{"formula": "InSiTe3", "sg": "P-31m", "case": "-1.6% uniaxial strain along [1-100]", "xc": "rVV10", "remark": "without LO-TO splitting", "ω_max(Γ) [cm^-1]": 455}